Computed values

Q: What does r2SCAN+rVV10 give for C14H13CuN3OS (P-1, no. 2)?
A: The magnetic moment at the Cu site is 0.63 μB and the magnetic moment at the O site is 0.07 μB.